Calculated properties

Calculations on tantalum-site silver (Ag_{Ta}) in tantalum boride (TaB2) (P6/mmm) with r²SCAN (remark: not checked against measurements; the ideal crystal is unstable in this method) yield a solution energy (against bulk Ag and bulk Ta) of 4.08 eV.
With r²SCAN on r²SCAN+rVV10 geometries, we obtain for a surface Cu atom (bonded to 9 Cu, and to N of the adsorbate; 0.3 Å above the adsorbate-free surface's top heavy atom; one of 2 alike) beside intact adsorbed Hf(NEtMe)4 on adsorbate-free Cu (111) facet (coverage 0.67 per nm²) a Bader charge of Cu (ground state) of 0.07 e and a Bader charge of Cu (with the core hole, counting its charge) of 0.56 e.
With r²SCAN with HSE06 band edges, we obtain for a chromium interstitial defect (Cr_{i}) in C-type Dy2O3 (with the pure elements as reservoirs) (remark: a lower state may be missing; an unsure finite-size correction; the guest's 4f shell is frozen; not checked against measurements) a formation energy with Fermi level in mid gap of 1.26 eV and a most stable charge with Fermi level in mid gap of 3 e.
Calculations on flat-constrained layered hexagonal GaN with 4.17% P substitution on the anion sublattice (stress-free, Ga48P2N46 cell) with LDA (remark: not checked against measurements) yield a lattice constant a of 3.298 Å and a lattice constant c of 4.779 Å.
Calculations on the reaction Al-O-H* + ZrCl4 → Al-O-ZrCl3* + HCl (next cycle's ligand exchange; following O-H* + AlMe3 → O-AlMe2* + CH4 and then O-AlMe2* + H2O → O-AlMe(OH)* + CH4 and then O-AlMe(OH)* + H2O → O-Al(OH)2* + CH4; the grafted Al is bonded to one O and one OH of the surface) on α-cristobalite SiO2(101) with 4.9 single silanols per nm² (1.63 nm² cell) with r²SCAN+rVV10 (remark: the starting surface has a lower form) yield a highest occupied level of the slab (after the step, with any gaseous product gone, relative to vacuum) of -8.20 eV, a lowest unoccupied level of the slab (after the step, with any gaseous product gone, relative to vacuum) of -3.35 eV and a change in the cell's outward dipole (after the step, with any gaseous product gone, from the surface before the step) of -0.51 e Å.
With BEEF-vdW on rescaled rev-vdW-DF2 geometries, we obtain for C in-diffusion at the N-terminated ε-TaN(10-11) surface (1.2 C atoms/nm², from its most stable site on the surface to that up to 2.15 Å deep) (remark: not checked against measurements) an overall barrier (without zero-point energy) of 1.75 eV.
With HISS, we obtain for O-vacancy defect near the interface between Al2O3 and Si(001) (2.3 Å into the amorphous Al2O3 from interface 2, the lower (001) face of Si against Al2O3, at a site bonded to 3 Al, Fermi level at the VBM of Si, against O2 molecules) (remark: one site in one model; not checked against measurements) a formation energy (charge 0) of 6.71 eV.
With HSE06, we obtain for zinc-site bismuth (Bi_{Zn}) in zinc oxide (ZnO) (charge +2, spin 1/2, about C3v symmetry, nucleus: O with 4 Zn at 1.93 to 1.98 Å, 5.3 Å from the atom with the most spin, mean of 3 alike) a principal ¹⁷O hyperfine value (smallest in size) of -2.05 MHz, a principal ¹⁷O hyperfine value (middle in size) of -2.06 MHz, a principal ¹⁷O hyperfine value (largest in size) of -4.10 MHz and a core-polarization part of the isotropic ¹⁷O hyperfine coupling of 0.47 MHz.
Calculations on the complex formed by aluminum-site zirconium and aluminum-site magnesium (Zr_{Al}–Mg_{Al}) in alpha-Al2O3 (charge -1, spin 1/2, about C1 symmetry, nucleus: O with 3 Al at 1.80 to 1.95 Å and 1 Zr at 2.09 Å, 2.09 Å from the atom with the most spin) with PBEsol on HSE06 geometries yield an isotropic ¹⁷O hyperfine coupling a of 2.14 MHz, an axial ¹⁷O hyperfine coupling b (A∥ = a + 2b) of -6.06 MHz, a quadrupole coupling eQVzz/h of ¹⁷O of 2.20 MHz and a net spin on the atom (in its Voronoi cell) of 0.069 electrons.
Calculations on polar orthorhombic HfO2 (space group Pca2_1) with 6.25% of the cations replaced by Sr and 12.5% by Nb (stress-free, one quasi-random Hf26Nb4Sr2O64 cell, uniform polarization reversal through the tetragonal structure) with GGA-PBEsol (remark: not checked against measurements; the tetragonal structure is distorted) yield a switching barrier of 47.4 meV per formula unit, an energy of the reversed state relative to the start, with the dopants left in place of -18.2 meV per formula unit and a spontaneous polarization (half the charge switched along c) of 51.6 μC/cm².
Calculations on the etch step (*N)(*O)2Si(NH2) + HF(g) + HF(g) → (*N)(*O)SiF(NH2) + *OH + HF(g) (HF breaking the Si-O back bond, with a second HF as the proton's relay) on amorphous Si2N2O surface with 1.7 NH2/nm², 3.4 OH/nm² and 3.4 NH/nm² (at the Si that starts bonded to O at 1.63, O at 1.64, N at 1.71 and N at 1.72 Å, whose 1.63 Å bond breaks, 1.18 nm² cell) with HSE06-D3(BJ)//r²SCAN+rVV10 (remark: r2SCAN+rVV10 missed its lab check on barriers; a higher saddle may lie on the way; its edge-sharing tetrahedra may be unusually reactive; one patch of a glass that a learned potential made; one site of one small amorphous model; the surface is metastable, as it has a lower form) yield an activation barrier (from the adsorbed state) of 1.21 eV, a transition-state energy (relative to the separated reactants) of -0.42 eV and a reverse barrier (from the adsorbed products) of 0.52 eV.
Calculations on C on O's site next to interstitial H in β-Ga2O3 (C2/m) (on the O site with 3 Ga neighbours at a mean 1.91 Å, net spin 0 μB at charge +1 and 1 μB at charge 0, in a metastable form at charge +1) with HISS (remark: a lower electronic state was found; one charge is never the lowest (negative U); such values missed their lab check) yield a relaxation energy (charge +1, from the geometry of charge 0) of 2.84 eV.